Task: estimate the r2SCAN with HSE06 band edges result for Eu at the Ca position (Eu_Ca) in orthorhombic perovskite CaZrS3 (remark: Its formation energy is below zero at every Fermi level, so either the crystal takes up this defect in bulk, or a competing phase that would limit it isn't listed).
Answer: zero phonon line (electron capture at charge +1) 1.21 eV, relaxation energy (electron capture at charge +1) 0.24 eV, mean phonon energy (electron capture at charge +1) 33 meV, lower bound on the Huang Rhys factor (electron capture at charge +1) 7.3, classical barrier to nonradiative capture (electron capture at charge +1) 0.98 eV and emission peak if radiative (electron capture at charge +1) 0.97 eV

Q: What does r2SCAN with HSE06 band edges give for Ru at the Al position (Ru_Al) in 2H-AlN?
A: The zero phonon line (hole capture at charge 0) is 2.96 eV, the relaxation energy (hole capture at charge 0) is 0.72 eV, the mean phonon energy (hole capture at charge 0) is 79 meV, the lower bound on the Huang Rhys factor (hole capture at charge 0) is 9.1, the classical barrier to nonradiative capture (hole capture at charge 0) is 1.74 eV and the emission peak if radiative (hole capture at charge 0) is 2.24 eV.

Task: estimate the DD-RSH-CAM result for a Ni interstitial defect (Ni_i) in rock-salt MgO.
Answer: zero phonon line (electron capture at charge +2) 4.39 eV, relaxation energy (electron capture at charge +2) 1.66 eV, mean phonon energy (electron capture at charge +2) 75 meV, lower bound on the Huang Rhys factor (electron capture at charge +2) 22.2, classical barrier to nonradiative capture (electron capture at charge +2) 1.12 eV and emission peak if radiative (electron capture at charge +2) 2.73 eV

Q: What does r2SCAN with HSE06 band edges give for Mn on Sn's site in ilmenite-type MgSnO3 [R-3]?
A: The zero phonon line (electron capture at charge +1) is 3.61 eV, the relaxation energy (electron capture at charge +1) is 0.77 eV, the mean phonon energy (electron capture at charge +1) is 68 meV, the lower bound on the Huang Rhys factor (electron capture at charge +1) is 11.4, the classical barrier to nonradiative capture (electron capture at charge +1) is 2.61 eV and the emission peak if radiative (electron capture at charge +1) is 2.84 eV.

Task: estimate the r2SCAN with HSE06 band edges result for a F self-interstitial (F_i) in ordered Ga0.5Al0.5F3 [R-3].
Answer: zero phonon line (electron capture at charge 0) 4.70 eV, relaxation energy (electron capture at charge 0) 3.09 eV, emission peak if radiative (electron capture at charge 0) 1.61 eV and emission width at 300 K (electron capture at charge 0) 1.05 eV

Task: estimate the r2SCAN with HSE06 band edges result for F at the O position (F_O) in CaSc2TiO6 [R3] (Wyck. 9b, frac. coords. 0.08 0.71 0.28) (remark: further charges may be stable).
Answer: zero phonon line (hole capture at charge 0) 4.08 eV, relaxation energy (hole capture at charge 0) 1.07 eV, mean phonon energy (hole capture at charge 0) 72 meV, lower bound on the Huang Rhys factor (hole capture at charge 0) 15.0, classical barrier to nonradiative capture (hole capture at charge 0) 2.10 eV and emission peak if radiative (hole capture at charge 0) 3.00 eV

Task: estimate the r2SCAN with HSE06 band edges result for Cu at the Zn position (Cu_Zn) in Rb2ZnH4 [Pnma].
Answer: zero phonon line (electron capture at charge +1) 2.68 eV, relaxation energy (electron capture at charge +1) 1.49 eV, emission peak if radiative (electron capture at charge +1) 1.19 eV and emission width at 300 K (electron capture at charge +1) 0.96 eV

Q: What does r2SCAN with HSE06 band edges give for Zr on Nd's site in Na5Nd4Si4O16F [I-4] (remark: further charges may be stable)?
A: The zero phonon line (hole capture at charge 0) is 5.30 eV, the relaxation energy (hole capture at charge 0) is 1.26 eV, the mean phonon energy (hole capture at charge 0) is 68 meV, the lower bound on the Huang Rhys factor (hole capture at charge 0) is 18.7, the classical barrier to nonradiative capture (hole capture at charge 0) is 3.22 eV and the emission peak if radiative (hole capture at charge 0) is 4.04 eV.